Formula & Case & Method & Remark & Result \\
\hline
H at an interstitial site in amorphous In-Zn oxide (In:Zn = 5:1 at. ratio) & - & DD-PBE0 & a learned potential made the glass; not checked against measurements & σ[ε(+1/-1)] over sites (q = -1: hydride only) 0.20 eV \\
formation of [MoO$_2$(C$_9$H$_6$NO)(OH)(H$_2$O)] and H$_2$O from [MoO$_2$(OH)$_2$(H$_2$O)] and C$_9$H$_7$NO in aqueous solution & ligand, in any protonation state: 8-hydroxyquinolinate & r2SCAN-D4/SMD//B3LYP-D4 with no outer waters & not checked against measurements, and ωB97M-V/SMD's mean absolute error on binding constants is 8.1 log units & log10 equilibrium constant (25 °C) 6.3 \\